Computed values

We ran r2SCAN+D4 on ordered AlClI₀.₅Br₁.₅ in P1, no. 1 (remark: doubtful: it includes the strain energy of another functional's geometry) and found that its energy of mixing from AlClBr2 and AlClI2 in the P1 structure is 5.821 meV/atom.